Simulation summary

[r2SCAN] hexagonal NdPdZn [P-62m]: K0 = 87 GPa
[HSE06] CeAl2AmO6 [Imm2]: calculated VBM–CBM gap = 1.91 eV